Computed values

Ag-Au-Sn compound AgAu$_{4}$Sn in F$\bar{4}$3m by PBEsol+SOC → density of electronic states g(E) within roughly 0.2 eV on either side of the Fermi level 0.584 states/eV per atom
Sn2GeSi in Pmm2, -2.25% uniaxial strain along [010], other dimensions held by rMS-RPBEl → density of electronic states g(E) within roughly 0.2 eV on either side of the Fermi level 0.042 states/eV per atom, elastic strain energy 6.161 meV atom⁻¹, applied uniaxial stress (σ > 0 for tension) -2.949 GPa
Sc-Pd-In compound ScPd$_{2}$In$_{2}$ in P$\bar{3}$m1 by hybrid DFT (HSE06) → density of electronic states g(E) within roughly 0.2 eV on either side of the Fermi level 0.287 states/eV per atom, shear modulus (VRH average) 40.88 GPa, isotropic Young's modulus in the Voigt–Reuss–Hill (VRH) scheme 108.5 GPa, elastic tensor component C$_{11}$ 151.3 GPa, elastic tensor component C$_{12}$ 69.05 GPa, elastic tensor component C$_{13}$ 73.03 GPa
Ni-Au-Sn compound NiAuSn in I4/mmm, -1.5% strain applied along the [100] axis by DFT (PBEsol) → density of electronic states g(E) within roughly 0.2 eV on either side of the Fermi level 0.655 states/eV per atom, elastic strain energy 1.219 meV atom⁻¹, applied uniaxial stress (σ > 0 for tension) -1.473 GPa
Co-Au-In compound CoAuIn$_{3}$ in P3m1 by DFT (r2SCAN) → density of electronic states g(E) within roughly 0.2 eV on either side of the Fermi level 0.321 states/eV per atom, orientationally averaged unscreened plasma frequency 4.202 eV, ħω_p,ab 4.629 eV, c-axis Drude plasma frequency 3.179 eV, orientationally averaged ρλ figure of merit 19.35 10⁻¹⁶ Ω m², basal-plane ρλ 16.12 10⁻¹⁶ Ω m²
B2 NiMn in Pm$\bar{3}$m, +1.5% strain applied along the [111] axis by r2SCAN+SOC → density of electronic states g(E) within roughly 0.2 eV on either side of the Fermi level 0.535 states/eV per atom, maximum site-projected spin moment 3.863 Bohr magnetons, max. abs. orbital moment on a single atom 0.048 Bohr magnetons
MoPd3 in Pmm2 by r2SCAN+rVV10 → density of electronic states g(E) within roughly 0.2 eV on either side of the Fermi level 1.067 states/eV per atom, mean carrier speed at the Fermi energy 3.199 10⁵ m/s
CdCuOS in P4/nmm, ε$_{biax}$ = -1.5% in the (100) plane by TM → density of electronic states g(E) within roughly 0.2 eV on either side of the Fermi level 0.256 states/eV per atom
lanthanum aluminum germanide in P6/mmm by vdW-DF-C09 → density of electronic states g(E) within roughly 0.2 eV on either side of the Fermi level 0.337 states/eV per atom
CGeSi6 in Amm2 by DFT (PBEsol) → density of electronic states g(E) within roughly 0.2 eV on either side of the Fermi level 0.125 states/eV per atom
Rh-Zn-In compound Rh$_{2}$ZnIn in P4/mmm, ε$_{biax}$ = +2% in the (110) plane by DFT (r2SCAN) → density of electronic states g(E) within roughly 0.2 eV on either side of the Fermi level 0.325 states/eV per atom, mean carrier speed at the Fermi energy 6.201 10⁵ m/s, elastic strain energy 11.33 meV atom⁻¹, average in-plane stress (tensile positive) 5.812 GPa
vanadium niobium phosphide VNbP$_{2}$ in Pmc2$_{1}$ by hybrid DFT (HSE06) → density of electronic states g(E) within roughly 0.2 eV on either side of the Fermi level 0.263 states/eV per atom
TaMoSi$_{2}$P$_{2}$ in P4mm by hybrid DFT (HSE06) → density of electronic states g(E) within roughly 0.2 eV on either side of the Fermi level 0.222 states/eV per atom
ScPdCdZn in F-43m, on the lattice of ScPdAuZn by LAK → density of electronic states g(E) within roughly 0.2 eV on either side of the Fermi level 0.542 states/eV per atom, mean carrier speed at the Fermi energy 5.629 10⁵ m/s
NbSi$_{4}$C$_{2}$Ge$_{3}$ in Imm2 by HISS → density of electronic states g(E) within roughly 0.2 eV on either side of the Fermi level 0.299 states/eV per atom
BaAgSn in P63/mmc by DFT (PBEsol) → density of electronic states g(E) within roughly 0.2 eV on either side of the Fermi level 1.145 states/eV per atom, shear modulus (VRH average) 14.68 GPa, isotropic Young's modulus in the Voigt–Reuss–Hill (VRH) scheme 39.30 GPa, elastic tensor component C$_{11}$ 74.46 GPa, elastic tensor component C$_{12}$ 45.65 GPa, elastic tensor component C$_{13}$ 28.92 GPa
Cu-Ag-Zn compound Cu$_{2}$Ag$_{2}$Zn in I4/mmm, constrained to the Pd$_{2}$Ag$_{2}$Zn lattice by DFT (r2SCAN) → density of electronic states g(E) within roughly 0.2 eV on either side of the Fermi level 0.290 states/eV per atom
Ag-Pt compound Ag$_{3}$Pt in I4/mmm by WC → density of electronic states g(E) within roughly 0.2 eV on either side of the Fermi level 0.303 states/eV per atom, mean carrier speed at the Fermi energy 8.935 10⁵ m/s
Ta-Cu compound TaCu$_{2}$ in P6$_{3}$/mmc by DFT-LDA → density of electronic states g(E) within roughly 0.2 eV on either side of the Fermi level 0.721 states/eV per atom
SbTe$_{5}$ in P2/m, ε$_{biax}$ = +3% in the (001) plane by optB86b-vdW → density of electronic states g(E) within roughly 0.2 eV on either side of the Fermi level 0.490 states/eV per atom
V-Cr compound V$_{3}$Cr in P4/mmm by DFT (PBEsol) → density of electronic states g(E) within roughly 0.2 eV on either side of the Fermi level 1.410 states/eV per atom, mean carrier speed at the Fermi energy 3.787 10⁵ m/s
magnesium selenide MgSe$_{2}$ in I4/mcm by WC → density of electronic states g(E) within roughly 0.2 eV on either side of the Fermi level 0.112 states/eV per atom
strontium iridium boride SrIr$_{3}$B$_{2}$ in P6/mmm, constrained to the BaIr$_{3}$B$_{2}$ lattice by hybrid DFT (HSE06) → density of electronic states g(E) within roughly 0.2 eV on either side of the Fermi level 0.128 states/eV per atom
Hf-Ga-Al compound HfGa$_{2}$Al in I4/mmm, constrained to the TaGa$_{2}$Al lattice by r2SCAN+SOC → density of electronic states g(E) within roughly 0.2 eV on either side of the Fermi level 0.252 states/eV per atom, mean carrier speed at the Fermi energy 7.755 10⁵ m/s